DFT results

Formula	Space group	System	Functional	Work function [eV]
tetragonal intermetallic TaIrPd₄Pb₂	I4/mmm	(001) surface plane	r2SCAN	4.22